{"compound": "CH6N2O3", "space_group": "No. 60", "method": "r2SCAN+rVV10", "electron mass (along c) [m_e]": 1.1, "electron mass (along a) [m_e]": 1.7}
{"compound": "PbInIO6", "space_group": "No. 149", "method": "DFT-r2SCAN", "electron mass (in the ab plane) [m_e]": 0.55, "electron mass (along c) [m_e]": 0.53}
{"compound": "PdSe2S4Br2", "space_group": "P-1", "method": "r2SCAN+rVV10", "electron mass (at 14° from [1−10]) [m_e]": 0.50, "electron mass (at 15° from [01−1]) [m_e]": 4.1, "electron mass (at 31° from [111]) [m_e]": 14}
{"compound": "Lu3AuO6 (lutetium gold oxide)", "space_group": "No. 2", "method": "DFT-r2SCAN", "electron mass (at 9° from the normal to the ac plane) [m_e]": 0.98, "electron mass (at 12° from [101]) [m_e]": 2.9, "electron mass (at 29° from [10−1]) [m_e]": 5.8}
{"compound": "Rb2PaBr4Cl2", "space_group": "No. 12", "method": "r2SCAN+rVV10", "electron mass (along b) [m_e]": 3.3, "electron mass (along a) [m_e]": 22}
{"compound": "Nd3MoO7", "space_group": "P212121", "method": "r2SCAN+U", "electron mass (along a) [m_e]": 2.5, "electron mass (along b) [m_e]": 31}
{"compound": "Li7SbO6", "space_group": "No. 146", "method": "DFT-r2SCAN", "electron mass (in the ab plane) [m_e]": 0.72, "electron mass (along c) [m_e]": 0.62}
{"compound": "Cs2TiP2", "space_group": "Ibam", "method": "r2SCAN+rVV10", "electron mass (along c) [m_e]": 0.50, "electron mass (along a) [m_e]": 2.1, "electron mass (along b) [m_e]": 3.6}
{"compound": "ZnMoF6", "space_group": "C2/m", "method": "r2SCAN+U+rVV10", "electron mass (at 6° from [10−1]) [m_e]": 24, "electron mass (at 6° from [101]) [m_e]": 35}
{"compound": "C13H14CdCl2N2", "space_group": "No. 13", "method": "r2SCAN+rVV10", "electron mass (along b) [m_e]": 0.81, "electron mass (at 12° from c) [m_e]": 1.6, "electron mass (at 12° from the normal to the bc plane) [m_e]": 3.5}
{"compound": "Cs6O2Te", "space_group": "No. 157", "method": "r2SCAN+rVV10", "electron mass (in the ab plane) [m_e]": 0.38, "electron mass (along c) [m_e]": 0.34}
{"compound": "Sr3Ir2H12 (strontium iridium hydride)", "space_group": "No. 164", "method": "DFT-r2SCAN", "electron mass (in the ab plane) [m_e]": 0.78, "electron mass (along c) [m_e]": 1.3}